| Formula | Space group | Method | Volume [Å³/atom] |
|---|---|---|---|
| HfSnO4 | P-4m2 | SevenNet-l3i5+D3(BJ) (machine-learned potential) | 11.4 |